Calculated properties

formula & space group & case & method & E_vac − E_F [eV] \\
\hline
Fe3Lu2O7 & P63/mmc & (10-10) surface & r2SCAN meta-GGA & 4.23 \\
Sn3Co2Fe & Pmma & (100) surface & r2SCAN meta-GGA & 4.14 \\
PtNbGe & Pnma & (112) surface & r2SCAN meta-GGA & 4.78 \\
Co3Mn5 & Cmmm & (111) surface & r2SCAN meta-GGA & 3.90 \\
VTi5C6 & C2/m & (10-1) surface & r2SCAN meta-GGA & 4.29 \\
Fe3Hf2Si & P63/mmc & (11-20) surface & r²SCAN+rVV10 & 4.20 \\
FeAl6 & Cmcm & (110) surface, no spin & r2SCAN meta-GGA & 4.49 \\
Y3Si & Pnma & (111) surface & r2SCAN meta-GGA & 2.84 \\
PtV5 & C2/m & (310) surface & r2SCAN meta-GGA & 4.65 \\
Fe7Mn2 & P-3m1 & (02-23) surface & r2SCAN meta-GGA & 3.72 \\
Zn2Ti3N & P4132 & (110) surface & r2SCAN meta-GGA & 3.97 \\
gamma′-Co3Ta & - & (111) surface & r2SCAN meta-GGA & 4.96 \\
D03-ordered triiron aluminide & - & (210) surface & r2SCAN meta-GGA & 4.31 \\
AlCoFe4 & P4/mmm & (101) surface & r2SCAN meta-GGA & 4.07 \\
PrMnRhSi2 & I-4m2 & (001) surface & r2SCAN meta-GGA & 2.10 \\
Ti4CN & P21/c & (111) surface & r2SCAN meta-GGA & 2.86 \\
A15-type V3Ge & - & (111) surface & r2SCAN meta-GGA & 3.99 \\
CoFe2 & I4/mmm & (001) surface & r2SCAN meta-GGA & 3.85 \\
Ca2Pd3Cu & R-3m & (10-11) surface & r2SCAN meta-GGA & 2.89 \\
Al2CuMn & P4/mmm & (103) surface & r2SCAN meta-GGA & 4.41 \\
Zr2ZnIn3 & Cmmm & (131) surface & r2SCAN meta-GGA & 4.21 \\
RhPt3 & I4/mmm & (213) surface & r2SCAN meta-GGA & 5.24 \\
Zr5Te4 & I4/m & (210) surface & r2SCAN meta-GGA & 3.51 \\
HfTiC2 & R-3m & (10-14) surface & r2SCAN meta-GGA & 4.35 \\